formula	symmetry	case	theory	calculated band gap [eV]
TiSiC2	R3m, #160	at p = 3 GPa	WC	1.2
LaSeCl	F-43m, #216	-	evGW@r2SCAN	5.1
Sc6Sn2SiTe3	C2/m, #12	at p = 2 GPa	HSE06	0.0
ordered Cs0.25Rb0.25Li0.5Br0.25Cl0.75	Cm, #8	-	M11	10.2
PbCdSSe	R3m, #160	-	HSE03	1.1
Zr2N	R-3m, #166	-	HISS	0.0
IrB	Cmcm	-	HSE06	0.0
YTaN2	P63/mmc	-	GGA-PBEsol	0.0